First-principles data

Calculations on the etch step (*Si)2SiF2 + Cl2(g) → (*Si)SiClF2 + *SiCl (Cl2 breaking the Si-Si back bond; once the site has reacted with 1 F2) on F-terminated Si(100)-(2×1) (one F per dimer atom) (1.18 nm² cell) with rev-vdW-DF2//r²SCAN+rVV10 (remark: r2SCAN+rVV10 missed its lab check on barriers; a lower path may exist; for an etchant aimed at that atom, though a free one may go elsewhere; the molecule's second half may instead land elsewhere or escape) yield a backward barrier of 2.60 eV.
With rev-vdW-DF2//r²SCAN+rVV10, we obtain for the reaction Br* + H* → HBr(g) (recombinative desorption) at facing atoms of two dimer rows (Ge-Br and Ge-H) on otherwise H-covered Ge(001)-2×1 (2.56 nm² cell) (remark: r2SCAN+rVV10 missed its lab check on barriers; a spin crossing wasn't calculated; its electronic state is in doubt) an Ea,rev (from adsorbed products) of 0.00 eV and an energetic span of the reaction path, desorption included (largest rise from any state to a later one) of 2.38 eV.
With ωB97M-V//r²SCAN+rVV10, we obtain for the etch step Br2(g) → Br (on 1 Hf and 1 O) + Br (on 2 Hf), with the surface's Hf-O formed, and Hf-O parted (Br2 breaking its Br-Br bond) on clean m-HfO2(001) (1.06 nm² cell) (remark: not checked against measurements; a higher saddle may lie on the way; the saddle covers only a later part of the step; the saddle covers only part of the step; the surface is metastable, as it has a lower form) a barrier height for the reverse reaction of 0.47 eV.
With DFT-r2SCAN, we obtain for a Si dangling bond (backed by three Si, a centre of the Pb family) near the interface of SiO2 on Si(001) (model 2) (1.1 Å into the Si from interface 1, total charge +1, reaction: Si-H → bare Si + H in a nearby bond) (remark: one path at one site in one model; the same calculation in HSE06 missed its lab check) a backward barrier of 0.69 eV.
Calculations on the etch step (*N)3Si(NH2) + HF(g) + H2O(g) → (*N)2SiF(NH2) + *NH + H2O(g) (HF breaking the Si-N back bond, with H2O as the proton's relay) on Si3N4 (amorphous, surface NH2: 4.3 nm⁻², surface NH: 4.3 nm⁻²) (at the Si that starts bonded to N at 1.72, N at 1.75, N at 1.77 and N at 1.77 Å, whose 1.77 Å bond breaks, 1.16 nm² cell) with RPBE//r²SCAN+rVV10 (remark: r2SCAN+rVV10 missed its lab check on barriers; a higher saddle may lie on the way; a lower path may exist; its edge-sharing tetrahedra may be unusually reactive; one patch of a glass that a learned potential made; one site of one small amorphous model; the product has a lower form; the surface is metastable, as it has a lower form) yield an Ea,rev (from adsorbed products) of 1.77 eV.
With DFT-r2SCAN, we obtain for an interfacial Ge dangling bond (Si₂Ge back-bonds) at SiO2 on unstrained Si0.75Ge0.25(001) (1.4 Å into the Si0.75Ge0.25 from interface 1, total charge +1, reaction: Ge-H + H in a bond of the channel → bare Ge + H2) (remark: one path at one site in one model; the same calculation in HSE06 missed its lab check) a backward barrier of 0.78 eV.
With HSE06-D3(BJ)//r²SCAN+rVV10, we obtain for the reaction SiMe3(NMe2) → SiMe3* + NMe2* (dissociative adsorption) on bare α-quartz SiO2(0001), closed by siloxane bridges (1.44 nm² cell) (remark: r2SCAN+rVV10 missed its lab check on barriers; another bond may react more easily; may be largely strain) a reverse activation barrier Ea(rev) of 0.11 eV.
Calculations on the reaction OH* + phenol → OPh* + H2O (surface group's replacement) on hydroxyl-covered (0001) face of hexagonal La2O3 with an areal density of 10.0 OH nm⁻² (1.20 nm² cell) with ωB97M-V//r²SCAN+rVV10 (remark: not checked against measurements; a barrierless path may exist; a higher saddle may lie on the way; the product isn't quite the equation's; the saddle covers only a later part of the step; the saddle covers only part of the step) yield an Ea,rev (from adsorbed products) of 0.20 eV.
With DFT-r2SCAN, we obtain for a Si dangling bond (three C back bonds) near the interface of SiO2 with the polar faces of 4H-SiC (0.8 Å into the 4H-SiC from interface 1, the Si face, (0001), of 4H-SiC against SiO2, total charge +1, reaction: Si-H → H in one of that atom's back bonds) (remark: one path at one site in one model; an end point may not be fully relaxed; the same calculation in HSE06 missed its lab check) a backward barrier of 0.08 eV.
Calculations on the ligand transfer F* + AlH(CH3)2 → H* + AlF(CH3)2, which hands H to a top Ga atom (originally bonded to 5 F) on GaF3(01-12) surface at its five-coordinated site (2.01 nm² cell) with HSE06-D3(BJ)//r²SCAN+rVV10 (remark: r2SCAN+rVV10 missed its lab check on barriers; a barrierless path may exist; a higher saddle may lie on the way; a lower path may exist; the saddle covers only a later part of the step; the saddle covers only part of the step; the saddle may be that of another motion) yield a reverse activation barrier relative to the adsorbed products of 0.40 eV.
Calculations on the etch step (*NH)(*O)SiF2 + HF(g) + HF(g) → (*NH)SiF3 + *OH + HF(g) (HF breaking the Si-O back bond, with a second HF as the proton's relay; once the site has reacted with 1 HF) on amorphous Si2N2O surface with 1.7 NH2/nm², 3.4 OH/nm² and 3.4 NH/nm² (at the Si that starts bonded to F at 1.58, F at 1.60, O at 1.62 and N at 1.68 Å, whose 1.62 Å bond breaks, 1.18 nm² cell) with HSE06-D3(BJ)//r²SCAN+rVV10 (remark: r2SCAN+rVV10 missed its lab check on barriers; a higher saddle may lie on the way; its edge-sharing tetrahedra may be unusually reactive; one patch of a glass that a learned potential made; one site of one small amorphous model; the saddle covers only a later part of the step; the saddle covers only part of the step; the surface is metastable, as it has a lower form) yield an Ea,rev (from adsorbed products) of 1.34 eV.
With r²SCAN+rVV10, we obtain for an O vacancy near the interface of amorphous SiO2 on monolayer MoS2 (8.0 Å into the amorphous SiO2 from interface 1, total charge 0, reaction: Si-Si + a free H atom → Si• + H-Si, or a bridge of H) (remark: one path at one site in one model; may include a change elsewhere in the stack; not checked against measurements) a backward barrier of 1.63 eV.